Simulation summary

SrCaGaTaO₆ (I-4)
functional: LDA
remark: doubtful: the cell and its end members may not have kept one structure
energy of mixing from Sr2GaTaO6 and Ca2GaTaO6 in the I4/m structure: 4.180 meV/atom